Simulation summary

compound	space group	system	method	result
Ba2GeNAs	P21/m	(010) surface, 4.2 Å film	GW (G0W0 from r2SCAN)	calculated energy gap 2.13 eV
monoclinic Hf3ZrC2N2	#12	-	HSE06	calculated energy gap 0.00 eV
orthorhombic LaCu2Sb2S2O4	#69	Zn(Cu), sublattice concentration 1/6	r2SCAN+rVV10	substitution energy -1.02 eV
orthorhombic BaZrF6 (barium fluorozirconate)	#67	(110) slab, t_film = 6.3 Å	HSE06	calculated energy gap 8.51 eV
hexagonal TaNiSi	#189	neutral V(Ni), 27 atoms per supercell	r2SCAN	average outward breathing displacement of the defect's nearest neighbours -0.042 angstrom; maximum host-atom displacement Δr_max 0.296 angstrom
In3Ga2P4Sb	Cm	(010) surface, 6.2 Å film	TM	ionization energy 5.19 eV
orthorhombic Fe5CoPt4	#47	(110) slab, t_film = 4.3 Å	vdW-DF2	net magnetization 1.83 μ_B/atom
Y5HfN6	C2/m	-	PBEsol	density of states N(E) averaged over approximately EF ± 0.4 eV 0.126 states/eV per atom